First-principles data

| crystal | system | theory | remark | E_bind to an adjacent Pd vacancy (> 0 for attraction) [eV] |
|---|---|---|---|---|
| amorphous Pd₈₀Si₂₀ with one Pd atom replaced by Zn | mean over sites | PBEsol on r²SCAN geometries | not checked against measurements; a learned potential made the glass; only 2 sites gave a value; sites were chosen for an easy hop of the host's atom | -0.02 |